Computed values

| crystal | case | functional | result |
|---|---|---|---|
| wurtzite CdSe | Au incorporated on the Cd sublattice (Au$_{Cd}$) | r²SCAN+rVV10 | Bader charge of the Au atom (defect charge -1) 0.02 e |
| wurtzite CdS | Au interstitial (Au$_{i}$) | r²SCAN+rVV10 | Bader charge of the Au atom (defect charge +1) 0.05 e |